We ran DFT (r2SCAN) on a Zn atom (bonded to 3 O and 1 H; to 4 O without the defect; 1.90 Å from the defect) at an O vacancy holding one H (charge +1; as H on metal; the missing O was bonded to 1 Ga and 2 Zn; nearest metals Ga at 1.7 Å, Zn at 2.0 Å, Zn at 2.1 Å, Ga at 3.0 Å and Zn at 3.4 Å) in amorphous Ga-Zn oxide (Ga:Zn = 1:2) (remark: such values missed their lab check; a learned potential made the glass) and found that its ⁶⁷Zn NMR quadrupolar coupling parameter C_Q is -37.8 MHz and its asymmetry parameter η of the electric field gradient tensor is 0.81.

We ran DFT (r2SCAN) on a Ga atom (bonded to 4 O; 3.57 Å from the defect) at an O vacancy holding one H (charge -1; as H on metal; the missing O was bonded to 2 In and 2 Zn; nearest metals Zn at 1.7 Å, Zn at 1.9 Å, In at 2.4 Å, Zn at 2.5 Å and Ga at 3.2 Å) in amorphous In-Ga-Zn oxide (In:Ga:Zn = 3:1:1) (remark: such values missed their lab check; a learned potential made the glass; it may ionize in a larger cell; metals trap two of the electrons, and in HSE06 such forms are almost never as stable as charge +1; includes a lasting rearrangement of the glass) and found that its C_Q(⁷¹Ga) is -11.7 MHz and its asymmetry parameter η of the electric field gradient tensor is 0.67.

When the recoil ejection of CuF from the surface of F/Cu(111) at a coverage of 6.1 atoms/nm² (CuF with its shared ligands kicked outward normal to the surface, its Cu bonded to 9 surface Cu atoms and its F atoms making 2 bonds to surface Cu, Cu 1.44 Å under the uppermost atom, 0.66 nm², 0 K, one run at 5.356 eV recoil) is calculated with r2SCAN molecular dynamics (remark: may be off, as the trajectory didn't conserve energy well), the displacement of the most displaced slab atom as the departing CuF clears the surface is 2.01 Å.

When an added P atom (bonded to 2 O at 1.54 to 1.70 Å and 1 P at 2.36 Å; 0.4 Å into the InP from the interface) at P on In's site (charge 0; 0.4 Å into the InP from the interface) in a stack of Al2O3 on In-terminated InP(001) is calculated with hybrid DFT (HSE06) (remark: one small model of the interface; this charge may be bound only by the small cell), the phosphorus partial atomic charge (IAO scheme, ground state) is 1.07 e.